First-principles data

compound; case; method; remark; interfacial O–Zr contact density (O in the film, Zr in the electrode) [per nm²]; length of the shortest contact between oxygen in the film and zirconium in the electrode [Å]; avg. contact length, film O to electrode Zr [Å]; interfacial Zr–N contact density (Zr in the film, N in the electrode) [per nm²]; length of the shortest contact between zirconium in the film and nitrogen in the electrode [Å]; avg. contact length, film Zr to electrode N [Å]
ZrN(001)/Pca2_1-Hf₀.₅Zr₀.₅O₂(001)/ZrN(001) capacitor under short-circuit boundary conditions; 8 cation planes thick, ordered alloy, rock-salt ZrN strained to fit the film, abrupt single-domain model, polarization counted from cubic fluorite, at the interface that the polarization points away from; r2SCAN+rVV10; "not checked against measurements; the film reconstructed here"; 9.5; 2.10; 2.13; 1.9; 2.63; 2.63